Computed values

With r²SCAN, we obtain for the N-Sc pair (NO–ScHf) in ordered Hf0.5Zr0.5O2 [Pc, No. 7] (polar orthorhombic phase, Hf and Zr in alternate (001) planes, charge +3, at a 3-fold site of O, C1 symmetry, local vibrational mode: the 2nd highest of 2, an asymmetric O-N-O stretch) (remark: its lab check passed, but had no case like this) a harmonic wavenumber of 918 cm-1 and a harmonic wavenumber (¹⁵N in place of ¹⁴N at the defect's N) of 901 cm-1. Calculations on an O atom (bonded to 3 Ga; 3.87 Å from the defect) at an O vacancy (charge +2; the missing O was bonded to 3 Ga; nearest metals Ga at 2.1 Å, Ga at 2.2 Å, Ga at 3.0 Å, Ga at 3.1 Å and Ga at 3.3 Å) in amorphous Ga2O3 (a-Ga2O3) with r²SCAN (remark: such values missed their lab check; a learned potential made the glass) yield a quadrupole coupling C_Q of ¹⁷O of 5.84 MHz and a field-gradient asymmetry η of 0.58. With r²SCAN+rVV10, we obtain for K substituting for Sb (KSb) in tellurantimony (Sb2Te3) a Bader charge of the K atom (defect charge -2) of 0.73 e. Calculations on the etch step (*O)3SiH + HF(g) + H2O(g) → (*O)2SiHF + *OH + H2O(g) (HF breaking the Si-O back bond, with H2O as the proton's relay) on α-cristobalite SiO2(101) with 4.9 Si-H per nm² (1.63 nm² cell) with transition-state theory on RPBE//r²SCAN+rVV10 (remark: r2SCAN+rVV10 missed its lab check on barriers) yield a log10 of the rate constant of crossing the barrier in s⁻¹ (from the adsorbed state, 25 °C) of -7.7. Calculations on a free-standing 2.25 nm thick (100) film of HfN [Fm-3m] (10 atomic layers) with r²SCAN (remark: not checked against measurements) yield an excess energy over the bulk crystal (0 K) of 0.106 eV/atom and an excess energy per nominal surface area (0 K) of 1.66 J/m². With PBEsol ΔSCF on r²SCAN+rVV10 geometries, we obtain for an Al atom (in C3H7AlO; bonded to O, and to 3 O of the surface) of the adsorbed product of the step O-H* + O-AlMe(OiPr)* → (O)2Al(OiPr)* + CH4 (earlier: AlMe2(OiPr) monomer binds at O-H and loses Me as CH4) on hydroxyl-covered monoclinic HfO2(-111) with OH densities of 2.3 nm⁻² (terminal) and 2.3 nm⁻² (bridging) (adsorbed at a surface density of 0.76 × 10¹⁴ per cm²) (remark: its lab check passed, but had no case like this; its calibration, in a metal, may not carry over; the product may have lower forms) a core-level Al 2p3/2 binding energy (from the vacuum level of the adsorbate-free surface, calibrated to one measured line) of 78.51 eV. Calculations on N on O's site next to N on O's site in bixbyite In2O3 [Ia-3] (charge +2, spin 1, about C2 symmetry, nucleus: In with 5 O at 2.11 to 2.20 Å and 1 N at 2.47 Å, 2.47 Å from the atom with the most spin, mean of 2 alike) with r²SCAN on HSE06 geometries (remark: the isotropic part lacks core polarization) yield an isotropic ¹¹⁵In hyperfine coupling a of 74.6 MHz and an axial ¹¹⁵In hyperfine coupling b (A∥ = a + 2b) of 9.07 MHz. Calculations on the dissociation of adsorbed PH into adsorbed H and P on Al-terminated Ni2Al3(10-11) with rev-vdW-DF2 (remark: not checked against measurements) yield a reaction energy (each species adsorbed separately) of -1.06 eV. Calculations on an In atom (bonded to 5 O; to 6 O without the defect; 2.61 Å from the defect) at an O vacancy (charge 0; the missing O was bonded to 2 In and 2 Ga; nearest metals Ga at 1.8 Å, In at 1.9 Å, Ga at 2.4 Å, In at 2.6 Å and Ga at 3.4 Å) in amorphous InGaZnO4 with a low mass density of 5.53 g cm⁻³ with r²SCAN (remark: not checked against measurements; a learned potential made the glass; with the core hole its sign may differ) yield an initial-state In 1s binding-energy shift (relative to its element's mean in the defect-free film) of 0.08 eV and an initial-state In 1s binding-energy shift (relative to the same atom without the defect) of 0.17 eV. With LC-ωPBE-D3(BJ)/SMD//B3LYP-D4, we obtain for the aqueous reaction HF + H16GeOSi9 (SMILES O[Si]12[SiH2][SiH]3[SiH2][SiH]([SiH2][SiH]([SiH2]3)[GeH2]1)[SiH2]2) → H17FGeOSi9 (SMILES O[Si]1(F)[SiH2][SiH]2[SiH2][SiH]([GeH3])[SiH2][SiH]([SiH2]2)[SiH2]1) (in pure water, 1 M undissociated molecules, continuum solvation only) (remark: checked against only a few measurements; the continuum hydrates HF too weakly) a Gibbs energy of reaction at 25 °C of -64.8 kJ/mol. Calculations on the Zr-H pair (Zr_La–H_i) in A-La2O3 (charge +1, spin 1/2, about C1 symmetry, nucleus: O with 1 H at 1.02 Å and 5 La at 2.47 to 2.94 Å, 1.02 Å from the atom with the most spin) with HSE (remark: this charge is never the stable one) yield an isotropic ¹⁷O hyperfine coupling a of -115 MHz, an axial ¹⁷O hyperfine coupling b (A∥ = a + 2b) of -16.7 MHz, a quadrupole coupling eQVzz/h of ¹⁷O of -6.06 MHz, a field-gradient asymmetry η of 0.12, a net spin on the atom (in its Voronoi cell) of 0.102 electrons and a net s spin on the atom (in its PAW sphere) of 0.013 electrons. With LDA on r²SCAN+rVV10 geometries, we obtain for the Cr(001)/P4mm-PbTiO3(001)/Cr(001) junction in short circuit (16 cation planes thick, ending in TiO2 below and PbO above, bcc Cr strained to fit the film, abrupt single-domain model, polarized away from the top interface) (remark: not checked against measurements; sensitive to the k-mesh; carriers spilled into the film in r2SCAN+rVV10, so barriers and fields reflect a pinned band edge, not the interface) an out-of-plane electric field in the film (negative if it opposes the polarization) of -0.3 MV/cm. With r²SCAN, we obtain for the As-S pair (AsSi–SSi) in Si (charge 0, Cs but nearly C3v symmetry, atom: the defect's S, with 3 Si as neighbours) (remark: a nearby empty level may soften the modes too much) a single-atom (Einstein) wavenumber (stiffest axis, with all other atoms held) of 298 cm-1, a single-atom (Einstein) wavenumber (middle axis, with all other atoms held) of 262 cm-1, a single-atom (Einstein) wavenumber (softest axis, with all other atoms held) of 164 cm-1 and a single-atom (Einstein) wavenumber (stiffest axis, with all other atoms held, 64-site cell, one k-point) of 296 cm-1. Calculations on the reaction H(surface) + HCl(g) → Cl(surface) + H2(g) on 4H-SiC(000-1) surface with every top-layer C capped by one H, after 1.0 H per nm² are exchanged for Cl (cell area 0.98 nm²) with rev-vdW-DF2//r²SCAN+rVV10 (remark: r2SCAN+rVV10 missed its lab check on metals; on the hexagonally stacked one of this polytype's two terraces) yield a mean reaction energy (from zero up to this coverage) of 0.57 eV. Calculations on the oxygen-vacancy–sulfur complex near the interface of a-Al2O3-capped β-Ga2O3(-201) (site 1.1 Å deep in the β-Ga2O3 layer from interface 1) with HISS (remark: one site in one model; a metastable level in HSE06; the same calculation in HSE06 missed its lab check) yield a transition level above valence band of β-Ga2O3 (+2/+1) of 2.68 eV and a transition level above valence band of β-Ga2O3 (+1/0) of 2.24 eV. With r²SCAN, we obtain for a Zn atom (bonded to 4 O; 2.44 Å from the defect) at interstitial H (charge -1; as a hydroxyl; nearest metals Ga at 2.3 Å, Zn at 2.4 Å, Zn at 2.6 Å, Zn at 2.7 Å and Zn at 3.0 Å) in amorphous Ga-Zn oxide (Ga:Zn = 1:2) (remark: not checked against measurements; a learned potential made the glass; metals trap two of the electrons, and in HSE06 such forms are almost never as stable as charge +1; includes a lasting rearrangement of the glass; without the cell's charged background, about 0.2 eV higher per unit of positive charge; with the core hole its sign may differ) an initial-state Zn 1s binding-energy shift (relative to its element's mean in the defect-free film) of 0.30 eV and an initial-state Zn 1s binding-energy shift (relative to the same atom without the defect) of 0.24 eV. Calculations on the reaction Ru(hfac)2(CO)2* → Ru(hfac)(CO)2* + hfac* on Ru(0001) precovered with 3.8 NH per nm² (1.59 nm² cell, hfac: hexafluoroacetylacetonate) with optB88-vdW//rev-vdW-DF2 (remark: the same calculation in rev-vdW-DF2 missed its lab check on clean surfaces' barriers; the clean surface was searched harder than the layer; DFT didn't follow the whole path; the clean surface's value is doubtful; it binds differently on the clean surface) yield an energy of the transition state less that on the clean surface, both relative to the gas of 0.13 eV. Calculations on an O atom (bonded to 2 Ga and 1 Zn; 3.16 Å from the defect) at an O vacancy (charge +2; the missing O was bonded to 2 Ga and 1 Zn; nearest metals Ga at 1.9 Å, Zn at 2.6 Å, Ga at 2.6 Å, Ga at 3.3 Å and Zn at 3.4 Å) in amorphous mixed oxide of indium, gallium and zinc in the atomic proportions 1:3:2 with r²SCAN (remark: not checked against measurements; a learned potential made the glass; without the cell's charged background, about 0.2 eV higher per unit of positive charge; with the core hole its sign may differ) yield an initial-state O 1s binding-energy shift (relative to its element's mean in the defect-free film) of 0.18 eV and an initial-state O 1s binding-energy shift (relative to the same atom without the defect) of 0.06 eV. With r²SCAN on r²SCAN+rVV10 geometries, we obtain for a C atom (bonded to 2 H, C and Ga; C-C 1.53 Å, C-Ga 1.99 Å) of intact adsorbed GaEt3 on clean (-111) face of ZrO2 in the monoclinic phase (adsorbed at a surface density of 0.75 × 10¹⁴ per cm²) a Bader charge of C (ground state) of -0.31 e, a Bader charge of C (with the core hole, counting its charge) of -1.15 e and an adsorbate's gain of Bader electrons with the core hole (which overstates the charge transfer) of 0.13. With ωB97M-V/C-PCM//B3LYP-D4, we obtain for wet-chemical scission of the organosilicate low-k model compound Si(CH3)(OH)2–OSi(OH)3 at its Si–O bond by HF combined with H3PO4 in aqueous medium (3 additional explicit water molecules, 1 M preassociated etchant, associative pathway) (remark: this method missed its lab check) a Gibbs energy of the reactant complex relative to the separated reactants (25 °C) of 22.9 kJ/mol, a Gibbs energy of the first transition state relative to the separated reactants (Si-F forms and H transfer, 25 °C) of 72.6 kJ/mol, a Gibbs energy of the intermediate relative to the separated reactants (adduct, 25 °C) of 58.6 kJ/mol and a Gibbs energy of the product complex relative to the separated reactants (25 °C) of 15.2 kJ/mol. With scalar-relativistic CCSD(T), we obtain for the isolated neutral Lu–Lu diatomic system (lowest-energy electronic solution found, classical scattering integral over the repulsive part of the pair potential, energy as ECM) (remark: not checked against measurements) a momentum-transfer cross section (at 100 eV) of 5.08 Å². Calculations on the 7 In atoms in amorphous mixed oxide of indium, gallium and zinc in the atomic proportions 1:3:6 (defect-free quenched configuration #5) with r²SCAN (remark: such values missed their lab check, which had only other elements; a learned potential made the glass) yield a mean size of the quadrupole coupling C_Q of ¹¹⁵In (over all) of 205 MHz, a mean size of the quadrupole coupling C_Q of ¹¹⁵In (over the 3 bonded to 5 O) of 206 MHz and a mean size of the quadrupole coupling C_Q of ¹¹⁵In (over the 4 bonded to 6 O) of 205 MHz. With r²SCAN, we obtain for cubic SrTiO3 (Pm-3m) with Cl/(Cl+O) = 4.17% (2.1×10²¹ cm⁻³) (neutral dopants arranged periodically, fixed undoped r2SCAN cell, without spin-orbit interaction) (remark: not checked against measurements; forms that distort the whole host were lower) a shift on doping of the lowest level into which the valence band edge splits of -0.201 eV, a spectral weight of the lowest level into which the valence band edge splits of 7 %, a shift on doping of the second-lowest level into which the valence band edge splits of -0.091 eV, a spectral weight of the second-lowest level into which the valence band edge splits of 56 %, a shift on doping of the third-lowest level into which the valence band edge splits of 0.008 eV and a spectral weight of the third-lowest level into which the valence band edge splits of 33 %. Calculations on the reaction ScI3* → ScI2* + I* on Al/Sc-terminated Al3Sc(111) precovered with 10.3 Sc per nm² (1.16 nm² cell) with r²SCAN+rVV10//rev-vdW-DF2 (remark: the same calculation in rev-vdW-DF2 missed its lab check on clean surfaces' barriers; the saddle has no imaginary mode on a rigid slab; the top lies below the separated reactants or products) yield an energy of the transition state relative to the gas-phase reactant of -4.45 eV and an energy of the transition state less that on the clean surface, both relative to the gas of -1.49 eV. With rev-vdW-DF2, we obtain for RuCl2(CO)3* + AlCl2* -> RuCl(CO)3* + AlCl3* on Al/Ru-terminated RuAl (110) (remark: this method puts whole depositions too far uphill) a reaction energy (each species adsorbed separately) of -0.77 eV. With B3LYP-D4/C-PCM, we obtain for the intermediate in the aqueous cleavage of the Si-C bond of SiF3-C6H5 (a cluster model of a low-k film, as made or after a plasma) by acid hydrolysis with H3O⁺ (3 further explicit waters, etchant at 1 mol/L, associative path; at this point: adduct) a Si-C distance (bond to the leaving group) of 1.850 Å, a Si-O distance (new bond) of 1.994 Å and an angle between the new bond and the bond to the leaving group of 91 degrees. With r²SCAN, we obtain for an In atom (with a share of the trapped electrons; neighbours O at 2.16, 2.18, 2.18 and 2.21 Å; nearest metal In at 2.83 Å; 2.98 Å from the defect) at interstitial H (charge -1; as a hydroxyl; nearest metals In at 2.8 Å, In at 2.9 Å, Ga at 2.9 Å, In at 3.0 Å and In at 3.1 Å) in amorphous InGaO_x (In/Ga = 2/1) (remark: a learned potential made the glass; metals trap two of the electrons, and in HSE06 such forms are almost never as stable as charge +1; includes a lasting rearrangement of the glass) a gain of s electrons in the atom's sphere (relative to the same atom without the defect) of 0.06. Calculations on the reaction Si2H6* → 2 SiH3* on Si-terminated IrSi(011) (axes b < a < c) precovered with 5.1 F per nm² (1.57 nm² cell) with harmonic transition-state theory on r²SCAN+rVV10//rev-vdW-DF2 (remark: the same calculation in rev-vdW-DF2 missed its lab check on clean surfaces' barriers; an adsorbed state may be short-lived; it may split as it lands; only an estimate, as no saddle converged; further bonds break past the saddle) yield a log10 of the forward rate constant in s⁻¹ (200 °C) of 6.0, a log10 of the forward rate constant in s⁻¹ (300 °C) of 7.2 and a log10 of the forward rate constant in s⁻¹ (400 °C) of 8.0. Calculations on Si on Y's site next to Zr on Y's site in cubic Y2O3 [Ia-3] (charge +1, spin 1/2, on the Y site with 6 O at a mean 2.28 Å and the Y site with 6 O at a mean 2.28 Å, about C1 symmetry, nucleus: Y with 6 O at 2.21 to 2.66 Å, 3.98 Å from the atom with the most spin) with r²SCAN on HSE06 geometries (remark: this charge is never the stable one) yield a net spin on the atom (in its Voronoi cell) of 0.126 electrons. Calculations on cobalt incorporated on nickel sites at the Σ9 symmetric tilt GB (plane (221), rotation axis [1-10]) in CsCl-type NiAl (solute coverage of 4.06 nm⁻²) with GGA-PBEsol (remark: a lower structure may exist; the solute's site lies off the boundary plane; the functionals differ on the solute's moment) yield a magnetic moment of the Co solute of 0.00 μB. Calculations on gaseous SiCl(NMe2)2 (name: chlorobis(dimethylamido)silicon) with binary-encounter-Bethe (BEB) theory on G0W0 levels//ωB97X-D3(BJ) (remark: not checked against measurements) yield an electron energy at the peak of the ionization cross section of 70 eV. Calculations on the transition state of the gas-phase protolysis SiCl3F + HCl → SiCl4 + HF (singlet path) with ωB97X-D3(BJ) yield a H-F distance (forming bond) of 1.25 Å and a H-F Mayer bond order (forming bond) of 0.32.